Hf2Ta2C3 (C2/m), (201) surface by r2SCAN -> work function 3.74 eV
NbMoB (Cmcm), (061) surface by r2SCAN -> work function 4.48 eV
NaTlBi4 (Cmcm), (001) surface by r2SCAN+rVV10 -> work function 3.84 eV
(001) MgNb5B2 surface (I4/mcm) by r2SCAN -> work function 3.73 eV
La2BiO2 (I4/mmm), (103) surface by r2SCAN -> work function 2.81 eV
(120) CaNbO3 surface (Pnma) by r2SCAN -> work function 2.51 eV
Sc2Ni2Si (Immm), (013) surface, no spin by PBEsol -> work function 3.79 eV
(111) NbV5C3 surface (C2/m) by r2SCAN+rVV10 -> work function 4.33 eV